r²SCAN+rVV10 gives trigonal W6Zr7O30 [P3, No. 143] a formation energy of -2.89 eV per atom.
MACE-MPA-0 (machine-learned potential) gives trigonal Mn6SSeTe4 [P3m1, No. 156] an elastic stiffness coefficient c44 of 11.18 GPa, an isotropic Poisson ratio (VRH) of 0.343, a polycrystalline longitudinal sound velocity of 3.579 km/s, a transverse acoustic velocity vT in polycrystalline form of 1.750 km/s and a Debye temperature from elastic constants of 188.0 K.